compound  space group  method  result
MnNbSi  Pnma, no. 62  PBEsol+DMFT at 600 K with a fixed double counting  minimum of the magnetic-ion character at the VBM and at the CBM (DMFT, 0 if gapless or if the gap is set by a wide band) 0.00 %
CrAlScFeTe6  P2_1, no. 4  r²SCAN+rVV10  density 5.23 g/cm³; formation energy with respect to competing phases 41 meV/atom; crystal binding energy relative to isolated atoms 3.76 eV per atom